Calculated properties

Calculations on ZrO$_2$ (polar orthorhombic Pca2₁) doped with In on 12.5% of the cation sublattice and charge-balanced by vacancies on 3.12% of O sites (stress-free, single Zr$_{28}$In$_4$O$_{62}$ special quasirandom structure, lowest-barrier path found without constraints for polarization reversal in 32 formula units) with r2SCAN+rVV10 (remark: not checked against measurements) yield a switching barrier of 26.9 meV per formula unit.
With TASK, we obtain for a Ga dangling bond (backed by three N) with Si in place of the Ga near the interface of SiO2 on the polar faces of GaN (0.7 Å deep in GaN, interface 1, Ga-face (0001) GaN/SiO$_2$) (remark: one site in one model; shallow levels aren't counted) a stable charge with the Fermi level at the VBM of GaN of 2 e and a stable charge with the Fermi level at the CBM of GaN of 0.00 e.
Calculations on the first transition state in the aqueous cleavage of the Si-N bond of Si(OH)3-NH2 (a cluster model of silicon nitride) by acid hydrolysis with H3O⁺ (1 further explicit water, etchant at 1 mol/L, associative path; at this point: Si-O forms) with B3LYP-D4/C-PCM yield a Si-N distance (bond to the leaving group) of 1.863 Å, a magnitude of the imaginary frequency of 91 cm-1, a Si-O distance (forming bond) of 2.319 Å and an angle between the forming bond and the bond to the leaving group of 177 degrees.
With r2SCAN-D4//ωB97X-D3(BJ), we obtain for the gas-phase ion-pair formation e⁻ + V(NMe2)2 → V(NMe2)⁺ + NMe2⁻ + e⁻ (remark: not checked against measurements) a thermochemical threshold energy at 0 K of 8.90 eV.
With PBE0-D3(BJ) on r2SCAN+rVV10 geometries, we obtain for the reaction Ti-O + HF → Ti-F + H-O of one molecule with one Ti-O bond in TiO$_2$ (amorphous) (single reaction site picked for a low TS: breaking bond 1.78 Å, first shell of attacked Ti 5 O, first shell of leaving O 2 Ti, angle at leaving atom 131°) (remark: barely checked against measurements; a learned potential made the glass; other bonds change too; probably about 0.2 eV too low, to judge by coupled cluster on molecules; the search is unsure in glasses with a metal; includes the molecule's move from another atom, where it may react more easily; the attacked bond doesn't fully break) an activation barrier (from the molecule's lowest state beside the bond) of 0.17 eV.
With detailed balance with unit sticking on RPBE//rev-vdW-DF2, we obtain for adsorbed WCl$_6$ on Si-terminated tetragonal WSi$_2$(112) (remark: the same calculation in rev-vdW-DF2 missed its lab check on binding energies; some starts fell apart, so it may be short-lived) a log10 of the desorption rate constant in s⁻¹ (200 °C) of 2.7, a log10 of the desorption rate constant in s⁻¹ (300 °C) of 4.9 and a log10 of the desorption rate constant in s⁻¹ (400 °C) of 6.4.
With r2SCAN+rVV10, we obtain for tetrakis(dimethylamido)molybdenum adsorbed on a full inhibitor layer of bis(dimethylamino)dimethylsilane (bound by SiMe2(NMe2)2 → SiC4H12N* + C2H6N*; 1.1 per nm²) on clean TiN(100) (A = 1.78 nm² per cell) (remark: its electronic state is in doubt) a shortest distance from the molecule's H to the surface's Ti of 2.99 Å, a height of the precursor's Mo above the undisturbed layer's top heavy atom of 3.0 Å and a net Bader charge of the adsorbed molecule of -0.01 e.
Calculations on gaseous TiClBr2 (name: dibromochlorotitanium) with PBE0-D3(BJ)//ωB97X-D3(BJ) yield a vertical ionization energy of 9.00 eV.
With r2SCAN-D4//ωB97X-D3(BJ), we obtain for gas-phase negative ion formation via e⁻ + AlOCl$_2$ → AlOCl + Cl⁻ (remark: not checked against measurements) a thermochemical threshold energy at 0 K of -0.20 eV.
With r2SCAN with HSE06 band edges, we obtain for C$_\text{O}$ in tetragonal barium titanate [No. 99] (Wyckoff 2c, CN = 2 (Ti), d$_{avg}$ = 1.99 Å) (remark: the perfect host is probably unstable at 0 K; a charge may not be stable; the host's gap is unsure) a transition level above valence band (0/-1) of 2.45 eV, a transition level below conduction band (0/-1) of 0.85 eV, a transition level above valence band (-1/-2) of 2.49 eV and a transition level below conduction band (-1/-2) of 0.81 eV.
Calculations on the reaction C11H19O2* + H* → Hthd at a full inhibitor layer of 2,2,6,6-tetramethyl-3,5-heptanedione (enol) (bound by Hthd + NH2* → C11H19O2* + NH3; 1.7 per nm²) on non-crystalline Si$_3$N$_4$ with 4.3 surface NH$_2$ and 4.3 surface NH per square nanometer (A = 1.16 nm² per cell) with HSE06-D3(BJ)//r2SCAN+rVV10 (remark: r2SCAN+rVV10 missed its lab check on layers' densities and losses; its edge-sharing tetrahedra may be unusually reactive; one patch of a glass that a learned potential made; the slab has a lower form) yield a reaction energy (to the separated products) of 4.00 eV.
With binary-encounter-Bethe (BEB) theory on Hartree-Fock orbitals with an ωB97M-V threshold, we obtain for gaseous PHBr2 (name: dibromophosphine) (remark: not checked against measurements) a total electron-impact ionization cross section at 10 eV of 0.0270 Å², a total electron-impact ionization cross section at 12 eV of 0.531 Å², a total electron-impact ionization cross section at 15 eV of 2.29 Å², a total electron-impact ionization cross section at 20 eV of 5.33 Å², a total electron-impact ionization cross section at 30 eV of 8.92 Å² and a total electron-impact ionization cross section at 50 eV of 11.4 Å².